Crystal & Symmetry & Theory & Result \\
\hline
La2Te & Cmcm & r2SCAN+rVV10 & volume per atom 33.1 Å^3/atom \\
Ca3Zn2Ge2 & C2/m & DFT-r2SCAN & Drude plasma frequency 3.41 eV; square root of the mean-square Fermi velocity 5.38 ×10⁵ m/s; figure of merit ρ0λ 24.5 ×10⁻¹⁶ Ω m²; lowest plasma frequency ωp 1.89 eV; ωp,max 4.31 eV; ρ0λ along the best axis 15.6 ×10⁻¹⁶ Ω m² \\